First-principles data

Task: estimate the PBEsol ΔSCF on r²SCAN+rVV10 geometries result for a C atom (bonded to 2 H, O and C; one of 4 alike) of intact adsorbed Si(OEt)4 on dried a-SiO$_{2}$ slab with a free OH coverage of 1.4 nm⁻² and strained Si exposed at the surface (coverage 0.69 × 10¹⁴ cm⁻²) (remark: its lab check passed, but had no case like this; one small patch, and a learned potential made the glass; the surface is metastable, as it has a lower form; at best metastable, as a reacted form is lower).
Answer: core-level C 1s binding energy (from the vacuum level of the adsorbate-free surface, calibrated to one measured line) 292.30 eV